Simulation summary

r²SCAN run on TiCu2Zn3 intermetallic (P4/mmm, no. 123) finished: bulk modulus = 127 GPa
r2SCAN+U run on βII-FeLi2O4Si finished: bulk modulus = 98 GPa
r²SCAN run on erbium copper germanide Er3Cu4Ge4 (Immm, no. 71) finished: bulk modulus = 112 GPa
r²SCAN run on FeGe4P4 (P1, no. 1) finished: bulk modulus = 103 GPa
r²SCAN run on Ni5SbSi (P4/mmm, no. 123) finished: bulk modulus = 179 GPa
r2SCAN+rVV10 run on Ba4AuAsO (Cmcm) finished: bulk modulus = 40 GPa
r²SCAN run on CoPd5Se (P4/mmm) finished: bulk modulus = 152 GPa
r2SCAN+rVV10 run on C4H4CuN4O6 (Pmna) finished: bulk modulus = 29 GPa